Simulation summary

crystal, space group, case, method, remark, result, lab value
α-GaN, -, "point defect Taᵢ, lowest-energy configuration for each charge state", HSE, the same atoms are lower as another defect; not checked against measurements, "ε(3+/2+) − Ev 2.20 eV; d(ET − EV)/dp, +3/+2 level 0 meV/GPa; shift per unit pressure of the (+3/+2) trap depth measured from the conduction band edge, EC − ET 38 meV/GPa", -
ferroelectric LiNbO3, R3c, Cr on Li's site, DD-RSH-CAM, less sure for a partly filled d or f shell; this method missed its lab check, ε(4+/2+) − Ev 1.55 eV; Ec − ε(4+/2+) 4.74 eV; ε(2+/+) − Ev 4.99 eV; Ec − ε(2+/+) 1.31 eV, -
an extra Sb atom in amorphous Al2O3, -, mean over cells' lowest sites, r²SCAN, not checked against measurements; a learned potential made the glass, ε(3+/+) − Ev 1.75 eV; ε(+/0) − Ev 2.80 eV; ε(0/-) − Ev 2.89 eV, -
Ge₄Se₃S, "P1̄, triclinic", "point defect As_Se, chemically ordered alloy, 2i site, 3 Ge neighbors, mean bond length 2.57 Å", r²SCAN+rVV10 with HSE06 band edges, may be too deep; only probably shallow; this method missed its lab check, ε(0/-) − Ev 0.06 eV; Ec − ε(0/-) 1.40 eV, -
HfO₂, "Pca2₁, orthorhombic", point defect Au_Hf, DD-RSH-CAM, "spin-orbit coupling matters here, and is left out; less sure for a partly filled d or f shell", ε(2-/3-) − Ev 4.24 eV; Ec − ε(2-/3-) 2.86 eV, -
monoclinic ZrO2, P21/c, "Os on Zr's site, net spin 3 μB at charge +1 and 2 μB at charge 0", HISS, this method missed its lab check, ε(+/0) − Ev 3.15 eV; Ec − ε(+/0) 2.98 eV, -
alpha-Ga2O3, R-3c, interstitial Ti, HSE, a lower state may be missing; less sure for a partly filled d or f shell; a charge may not be stable; the host's gap may be too narrow; this method missed its lab check, ε(3+/2+) − Ev 3.67 eV; Ec − ε(3+/2+) 0.97 eV, -
Y on Mo's site in free-standing monolayer 2H-MoS2, -, -, r²SCAN+rVV10 + SOC, such values missed their lab check, ε(-/2-) − Ev 1.81 eV; Ec − ε(-/2-) -0.08 eV; vacuum-aligned ε(-1/-2) -4.31 eV, -
zinc-blende InAs, -, point defect C_As, r²SCAN+rVV10 with HSE06 band edges + a hydrogenic model with r²SCAN's band mass, "spin-orbit coupling matters here, and is left out; this method missed its lab check", ε(0/-) − Ev 0.02 eV; Ec − ε(0/-) 0.40 eV, -
4H-SiC, "P6₃mc, hexagonal", "point defect Ti_C, Wyckoff 2b site, 4-fold coordinated by Si, mean neighbour distance 1.88 Å", G0W0 from r²SCAN + r²SCAN relaxation energies, less sure for a partly filled d or f shell; a charge may not be stable; an unsure finite-size correction; the host's gap may be too narrow; not converged with the cell's size; not checked against measurements, ε(3+/2+) − Ev 0.28 eV, -
2H-WSe2, P63/mmc, C on W's site, DD-RSH-CAM, -, ε(0/-) − Ev 0.66 eV; Ec − ε(0/-) 0.85 eV, -
"amorphous silicon oxycarbide with 9% C and without H, containing one interstitial Ru atom", -, "ensemble mean over amorphous models, lowest-energy site in each", r²SCAN+rVV10 on r²SCAN geometries, not checked against measurements; the glass is a bond-switching model; inside a band, ε(3+/2+) − Ev -0.40 eV, -
zinc-blende InP, -, point defect H_P, DD-RSH-CAM, -, ε(2+/0) − Ev 0.69 eV; Ec − ε(2+/0) 0.76 eV, -
Si-I, -, point defect Cl_Si, G0W0 from r²SCAN + r²SCAN relaxation energies, a charge may not be stable; not converged with the cell's size; not checked against measurements, ε(2+/+) − Ev 0.26 eV, -
alpha-Al2O3, R-3c, "As on Al's site, in its lowest form at each charge", DD-r²SCAN, not checked against measurements, "ε(2+/0) − Ev 5.08 eV; d(ET − EV)/dp, +2/0 level 22 meV/GPa; shift per unit pressure of the (+2/0) trap depth measured from the conduction band edge, EC − ET 29 meV/GPa", -
diamond-cubic Ge, -, "point defect Pt_Ge, net spin moment: 0 μB for charge 0, 1 μB for charge -1", HSE, the spin is unsure, ε(0/-) − Ev 0.48 eV; Ec − ε(0/-) 0.31 eV, "Ge (Fd-3m): defect level above the valence band = 0.04 eV (for Pt, first acceptor level), defect level below the conduction band = 0.2 eV (for Pt, acceptor, upper level, substitutional, Hall effect)"
rutile TiO₂, -, point defect Agᵢ, r²SCAN with HSE06 band edges, a lower state may be missing; less sure for a partly filled d or f shell; a charge may not be stable; the host's gap is unsure; the guest may have taken a host atom's site, ε(3+/2+) − Ev 1.46 eV; Ec − ε(3+/2+) 1.91 eV; ε(2+/+) − Ev 1.48 eV; Ec − ε(2+/+) 1.90 eV, -
monoclinic As₂Se₃, "P2₁/c, monoclinic", "point defect Si_Se, 4e site, 2-fold As coordination, ⟨d⟩ = 2.43 Å", r²SCAN+rVV10 with HSE06 band edges, a charge may not be stable, ε(2+/+) − Ev 0.72 eV; Ec − ε(2+/+) 1.28 eV; ε(+/0) − Ev 0.78 eV; Ec − ε(+/0) 1.22 eV; ε(0/-) − Ev 1.11 eV; Ec − ε(0/-) 0.89 eV, -
ZrHfO₄, "Pc, monoclinic", "C_O–Hᵢ center, ordered alloy, lowest-energy configuration for each charge state", r²SCAN, its two charges lie on unlike sites or axes; not checked against measurements, "ε(+/-) − Ev 2.11 eV; d(ET − EV)/dp, +1/-1 level 2 meV/GPa; shift per unit pressure of the (+1/-1) trap depth measured from the conduction band edge, EC − ET 11 meV/GPa", -
S-substitutional W in freestanding ML 2H-WS₂, -, -, HSE, such values missed their lab check, ε(+/0) − Ev 0.81 eV; Ec − ε(+/0) 1.55 eV; vacuum-aligned ε(+1/0) -5.30 eV; ε(0/-) − Ev 1.96 eV; Ec − ε(0/-) 0.40 eV; vacuum-aligned ε(0/-1) -4.15 eV, -
an extra Ir atom in organosilicate glass (SiCOH) with two methyl groups to three Si, -, mean over cells' lowest sites, r²SCAN+rVV10 on r²SCAN geometries, not checked against measurements; the glass is a bond-switching model; inside a band, ε(2+/+) − Ev -0.44 eV, -
alpha-quartz SiO₂, -, "point defect Cᵢ, lowest-energy configuration for each charge state", r²SCAN, not checked against measurements, "ε(-/2-) − Ev 6.03 eV; d(ET − EV)/dp, -1/-2 level 3 meV/GPa; shift per unit pressure of the (-1/-2) trap depth measured from the conduction band edge, EC − ET 90 meV/GPa", -
Si₂CN₄, "Aea2, orthorhombic", "point defect B_N, Wyckoff 8b site, 1-fold coordinated by C, mean neighbour distance 1.21 Å", G0W0 from r²SCAN + r²SCAN relaxation energies, the host's gap may be too narrow; not converged with the cell's size; not checked against measurements, ε(2+/+) − Ev 1.95 eV, -
As_Sn in free-standing monolayer 1T-SnS₂, -, -, r²SCAN+rVV10 + SOC, such values missed their lab check, ε(2+/+) − Ev -1.04 eV; Ec − ε(2+/+) 3.00 eV; vacuum-aligned ε(+2/+1) -8.15 eV; ε(+/0) − Ev 0.52 eV; Ec − ε(+/0) 1.44 eV; vacuum-aligned ε(+1/0) -6.59 eV, -
single Bi atom adsorbed on free-standing pentagonal PdSe₂ monolayer, -, -, r²SCAN+rVV10 + SOC, such values missed their lab check, ε(+/0) − Ev 0.18 eV; Ec − ε(+/0) 1.42 eV; vacuum-aligned ε(+1/0) -5.42 eV; ε(0/-) − Ev 1.41 eV; Ec − ε(0/-) 0.19 eV; vacuum-aligned ε(0/-1) -4.20 eV, -
"interstitial Sn atom in amorphous hydrogenated silicon carbonitride, a-SiCN:H, containing 39 at.% H", -, "ensemble mean over amorphous models, lowest-energy site in each", r²SCAN+rVV10 on r²SCAN geometries, not checked against measurements; the glass is a bond-switching model, ε(2+/0) − Ev 0.90 eV, -
Al₇InN₈, "Cm, monoclinic", "point defect Ru_In, alloy with ordered site occupancies", G0W0 from r²SCAN + r²SCAN relaxation energies, less sure for a partly filled d or f shell; the host's gap may be too narrow; not converged with the cell's size; not checked against measurements, ε(2+/+) − Ev 1.24 eV; ε(+/0) − Ev 3.13 eV, -
GaSb-I, -, point defect Hᵢ, HSE, "an unsure finite-size correction; spin-orbit coupling matters here, and is left out", ε(+/-) − Ev 0.45 eV; Ec − ε(+/-) 0.43 eV, -
bixbyite In₂O₃, "Ia3̄, cubic", "point defect N_O, lowest-energy configuration for each charge state", HSE, not checked against measurements, "ε(0/-) − Ev 1.93 eV; d(ET − EV)/dp, 0/-1 level 6 meV/GPa; shift per unit pressure of the (0/-1) trap depth measured from the conduction band edge, EC − ET 32 meV/GPa", -
β-Si₃N₄, -, "point defect Nᵢ, μ_tot(q = -1) = 0 μB, μ_tot(q = -2) = 1 μB, q = -1 in a metastable atomic configuration", HSE, one charge is never the lowest (negative U), ε(-/2-) − Ev 4.11 eV; Ec − ε(-/2-) 1.65 eV, -
Al₇GaN₈, "Cm, monoclinic", "point defect Hf_Ga, alloy with ordered site occupancies", DD-RSH-CAM, "spin-orbit coupling matters here, and is left out; less sure for a partly filled d or f shell; a lower state may be missing; a charge may not be stable; this method missed its lab check", ε(0/-) − Ev 5.95 eV; Ec − ε(0/-) 0.04 eV, -
Bi_Se defect in a free-standing InSe monolayer, -, -, HSE, such values missed their lab check, ε(+/0) − Ev 0.17 eV; Ec − ε(+/0) 2.10 eV; vacuum-aligned ε(+1/0) -6.27 eV; ε(0/-) − Ev 0.97 eV; Ec − ε(0/-) 1.29 eV; vacuum-aligned ε(0/-1) -5.46 eV, -